* ordered InAs0.5Sb0.5 (space group I-42d): DFT-r2SCAN elastic stiffness constant C44 33.45 GPa, Poisson's ratio from the Hill-averaged bulk and shear moduli 0.283, Vickers hardness (empirical model) 3.811 GPa, polycrystalline longitudinal sound velocity 3.866 km/s, transverse sound velocity vt of the polycrystalline aggregate 2.127 km/s, Debye temperature from elastic constants 222.9 K
* RbNaCuP (space group P21/m), neutral Cu-on-Na antisite (Cu_Na), supercell of 32 atoms: r²SCAN+D3(BJ)-ATM calculated largest gap near EF 0.898 eV, calculated gap between the highest occupied and lowest unoccupied levels 0.898 eV